Calculated properties

Compound & Symmetry & Case & Method & Remark & Result & measured \\
\hline
V$_3$O$_2$F$_4$ & Pmn2$_1$ & constrained to the Mn$_3$O$_2$F$_4$ lattice & GGA-PBE & - & maximum atom-resolved spin moment 2.227 μ_B & - \\
cadmium zinc sulfide CdZn$_5$S$_6$ & R3m & - & GGA-PBEsol & - & unit-cell parameter a 3.833 Å; c lattice constant 56.84 Å; theoretical density 4.350 g/cm3; mean NN distance 2.332 Å; smallest first-neighbour distance of cadmium 2.466 Å; maximum first-shell Cd–neighbour separation r$_{max}$ 2.507 Å & - \\
As$_3$Al$_3$N$_4$Sb$_2$ & P3m1 & - & rev-vdW-DF2 & - & volume 16.3 Å³/atom & - \\
lithium antimonide Li$_3$Sb & P4/mmm & - & GGA-PBEsol & - & frequency of the lowest Γ-point optical mode (negative values denote imaginary frequencies) 210.9 1/cm & - \\
Ta2VO6 & P42/mnm & spins alternating (001) planes & GGA-PBEsol & - & net spin moment 0.00 μ_B/atom & - \\
Zr$_2$CN & C2/m & - & GGA-PBE & - & volume 12.6 Å³/atom & - \\
tin oxide Sn$_3$O & P312 & - & GGA-PBE & doubtful: it includes the strain energy of another functional's geometry & E$_{form}$ -0.36 eV atom⁻¹ & - \\
sodium cobalt iron fluoride NaCoFeF$_6$ & P4$_2$nm & - & r²SCAN & - & calculated E$_g$ sampled on the k-grid (possibly larger than the full-zone gap, set to 0 when less than 0.1 eV) 0.77 eV & - \\
Mn$_3$Co$_3$AsP$_2$ & P-62m & - & GGA-PBE & - & calculated band gap 0.00 eV & - \\
TiYAl2O6 & P-3m1 & - & GGA-PBE & - & net spin moment 0.10 μ_B/atom & - \\
B1 SrO & - & - & rigid-ion Morse (force field) & - & polycrystalline longitudinal sound velocity 5.102 km/s; polycrystalline shear wave velocity 2.868 km/s; elastic-constant Debye temperature T$_D$ 369.3 K & longitudinal speed of sound = 5.771 km/s (rock salt, single crystal, 298 K, Hill average from single-crystal constants, ultrasonic pulse), transverse speed of sound = 3.43 km/s (300 K, Hill average of single-crystal elastic constants), Debye temperature = 438.5 K (rock salt, 296 K, from elastic constants, Hill average of single-crystal elastic constants, ultrasonic pulse) \\
8H-ZnS & P63mc & - & LDA & - & harmonic mean of the directional hole effective masses 0.398 mₑ & ZnS (phase not stated): hole mass = 0.58 m_e \\